At the r2SCAN+U+rVV10 level, CrTiF8 (P21/c) (remark: the magnetic order is undecided) shows a net magnetization of 0.2 μB per atom.